First-principles data

HSE06 predicts that Mo2AlC MAX phase has an energy of formation of -0.19 eV per atom. PET-OMAD-S (machine-learned potential) gives Ba2AgAu4Bi3 in P-4m2 an energy of formation of -0.45 eV per atom. rVV10 gives Ba2GeI6 in R-3m an energy of formation of -1.59 eV per atom. PBEsol gives cubic BaF2 in Fm-3m an energy of formation of -3.93 eV per atom. In the lab, BaF2 (Fm-3m) shows a formation enthalpy of -286.9 kcal/mol, or -4.147 eV/atom (single crystal, 298 K).